- Sr₆ZrO₈ [Fm-3m, no. 225]: HSE computed band gap 5.30 eV
- rutile GeO₂: G₀W₀@r2SCAN (with r2SCAN's spin-orbit coupling added) computed least direct gap by G0W0 with spin-orbit coupling 4.30 eV, computed excess of the least direct gap over the band gap by G0W0 with spin-orbit coupling 0.00 eV
- Ca₃MgRu₂Si₂ [P4/nmm, no. 129]: r2SCAN+rVV10 bulk modulus 46 GPa
- MgCuAs [F-43m]: r²SCAN density 5.35 g/cm³, energy above competing phases 52 meV/atom, cohesive energy 3.22 eV/atom, states at Fermi level 0.02 per eV per atom